Crystal	Theory	Remark	Thermodynamic threshold (T = 0 K) [eV]
electron-impact fragmentation of MgBr(OH) gas into the cation Mg(OH)⁺ and the atomic anion Br⁻	r2SCAN-D4//ωB97X-D3(BJ)	not checked against measurements	8.30
the gas-phase ion-pair formation e⁻ + Ti(NMe2)(OH)3 → Ti(OH)3⁺ + NMe2⁻ + e⁻	PBE0-D3(BJ)//ωB97X-D3(BJ)	not checked against measurements	9.87
Cu(NH₂) + F⁻ channel of DEA to gaseous CuF(NH₂)	ωB97M-V//ωB97X-D3(BJ)	not checked against measurements; the double hybrid and the other functionals disagree	0.89
InFBr⁺ formation from gas-phase InFBr₂ (e⁻ + InFBr₂ → InFBr⁺ + Br + 2e⁻)	PBE0-D3(BJ)//ωB97X-D3(BJ)	not checked against measurements	11.44